Simulation summary

GGA-PBEsol gives In2Zr8N9 (R-3m) a net magnetization of 0.00 Bohr magnetons per atom. r²SCAN predicts that YAg2Ga (Pmma) has a net magnetization of 0.00 Bohr magnetons per atom. the study of doping limits (r2SCAN+rVV10, against HSE06's band edges) predicts that Cd3 S2 Te1 (P3m1, no. 156) has an E_F − E_V at the p-type doping limit of -0.60 eV and an n-type Fermi-level pinning position below the conduction band edge of -0.63 eV. r²SCAN predicts that Ga1 S2 Y1 (R-3m, no. 166) has a cell volume per atom of 24.0 Å³ per atom. r²SCAN predicts that the (031) surface of LiMg5Ti12O30 (Amm2) has a surface energy per unit area of 0.91 J m-2. r²SCAN gives C1 Hf1 Mg2 N4 Ti2 (R-3m, no. 166) a volumetric mass density of 6.22 g cm⁻³, an energy above the lowest-energy combination of other phases of 51 meV atom⁻¹, a crystal binding energy relative to isolated atoms of 6.05 eV per atom and an electronic density of states at the Fermi level N(E_F) of 0.05 per eV per atom. r2SCAN+rVV10 gives Ga2 Ge6 Sc3 Te1 Zr6 (P-4m2, no. 115) a theoretical bandgap energy of 0.00 eV. r²SCAN gives PdAg4Au7 (P2/m) a compression modulus of 137 GPa.